Calculated properties

reaction Ir(MeCp)(cod)* → Ir(cod)* + (MeCp)* on Ir(211) precovered with 7.7 NH per nm², 1.82 nm² cell, cod: 1,5-cyclooctadiene / harmonic transition-state theory on rev-vdW-DF2 (remark: this method missed its lab check on clean surfaces' barriers; may be too fast, as any rise to the separated fragments isn't counted) / base-10 logarithm of the forward reaction rate constant in s⁻¹ at 200 °C: 2.4 / base-10 logarithm of the forward reaction rate constant in s⁻¹ at 300 °C: 3.6 / base-10 logarithm of the forward reaction rate constant in s⁻¹ at 400 °C: 4.5
MoOCl4* dissociation to MoOCl3* + Cl* on CO/Mo(321) with 7.2 CO species/nm², lateral cell area: 1.11 nm² / harmonic transition-state theory on RPBE//rev-vdW-DF2 (remark: the layer rearranges into a higher form than its reference, and a lower one may exist; it may split as it lands; may be too fast, as any rise to the separated fragments isn't counted) / base-10 logarithm of the forward reaction rate constant in s⁻¹ at 200 °C: 7.7 / base-10 logarithm of the forward reaction rate constant in s⁻¹ at 300 °C: 8.6 / base-10 logarithm of the forward reaction rate constant in s⁻¹ at 400 °C: 9.3
the reaction Rh(cyclo[C(CH2)CHCHCHCH])(chd)* → Rh(chd)* + cyclo[C(CH2)CHCHCHCH]* on Rh(100), chd: 1,3-cyclohexadiene / harmonic transition-state theory on RPBE//rev-vdW-DF2 (remark: an adsorbate's ring lies on the surface, and has nearly left its metal) / base-10 logarithm of the forward reaction rate constant in s⁻¹ at 200 °C: 10.4 / base-10 logarithm of the forward reaction rate constant in s⁻¹ at 300 °C: 10.7 / base-10 logarithm of the forward reaction rate constant in s⁻¹ at 400 °C: 11.0